DFT results

r2SCAN meta-GGA gives orthorhombic Al6TaV (Cmmm, orthorhombic) ((010) plane strained biaxially by +2%, remaining dimensions unchanged) a D(E) averaged from about 0.4 eV below to about 0.4 eV above EF of 0.209 states/eV per atom and a half-trace of the in-plane stress tensor (compression negative) of 6.593 GPa. DFT-LDA predicts that monoclinic GeNi4Si3Ti4 (Pm, monoclinic) (uniaxial [100] strain of -1%) has a D(E) averaged from about 0.4 eV below to about 0.4 eV above EF of 0.539 states/eV per atom. rev-vdW-DF2 predicts that orthorhombic MoN2Ta (Pmm2, orthorhombic) (33% unlike-species pairs, Pmm2 ordering) has a D(E) averaged from about 0.4 eV below to about 0.4 eV above EF of 0.400 states/eV per atom. r2SCAN meta-GGA predicts that monoclinic BaO6Sr3Y2 (C2, monoclinic) has a D(E) averaged from about 0.4 eV below to about 0.4 eV above EF of 0.228 states/eV per atom. GGA-PBEsol predicts that Cu4PbSiS4Se2 (Cm) has a D(E) averaged from about 0.4 eV below to about 0.4 eV above EF of 0.329 states/eV per atom. TASK gives monoclinic CuO8V3 (C2/m, monoclinic) (+1% isotropic strain within the (010) plane) a D(E) averaged from about 0.4 eV below to about 0.4 eV above EF of 0.315 states/eV per atom, a spin polarization near EF of 31.56 % and a largest local magnetic moment (spin contribution) of 0.819 Bohr magnetons. r2SCAN meta-GGA gives orthorhombic RhTa (Pmma, orthorhombic) a D(E) averaged from about 0.4 eV below to about 0.4 eV above EF of 0.776 states/eV per atom. r2SCAN meta-GGA gives monoclinic Se8TaZr3 (C2/m, monoclinic) a D(E) averaged from about 0.4 eV below to about 0.4 eV above EF of 0.324 states/eV per atom. r2SCAN meta-GGA predicts that hexagonal CdPb3Zr5 (P63/mcm, hexagonal) has a D(E) averaged from about 0.4 eV below to about 0.4 eV above EF of 0.726 states/eV per atom. r2SCAN-L predicts that FeB-type hafnium monosilicide has a D(E) averaged from about 0.4 eV below to about 0.4 eV above EF of 0.258 states/eV per atom. HISS predicts that tetragonal Ag2GdIn (P4/mmm, tetragonal) (67% unlike-species pairs, P4/mmm ordering) has a D(E) averaged from about 0.4 eV below to about 0.4 eV above EF of 0.409 states/eV per atom, a spin polarization near EF of 17.46 % and a largest local magnetic moment (spin contribution) of 7.360 Bohr magnetons. r2SCAN meta-GGA gives monoclinic Co2Ni8Rh (C2/m, monoclinic) (-1.6% isotropic strain within the (010) plane) a D(E) averaged from about 0.4 eV below to about 0.4 eV above EF of 1.022 states/eV per atom, a spin polarization near EF of -70.61 % and a largest local magnetic moment (spin contribution) of 1.941 Bohr magnetons. GGA-PBEsol gives tetragonal GeIr6Sn (P4/nbm, tetragonal) a D(E) averaged from about 0.4 eV below to about 0.4 eV above EF of 0.674 states/eV per atom and an energy relative to the ordered I-42m structure of -7.732 meV/atom. mBEEF predicts that cubic WZn12 (Im-3, cubic) has a D(E) averaged from about 0.4 eV below to about 0.4 eV above EF of 0.281 states/eV per atom. r2SCAN meta-GGA gives trigonal Al7Ir5 (P3m1, trigonal) (at the lattice parameters of Ir5Co7) a D(E) averaged from about 0.4 eV below to about 0.4 eV above EF of 0.382 states/eV per atom. DFT-LDA predicts that tetragonal Ga2GeNi12Ta (I4/mmm, tetragonal) has a D(E) averaged from about 0.4 eV below to about 0.4 eV above EF of 0.793 states/eV per atom.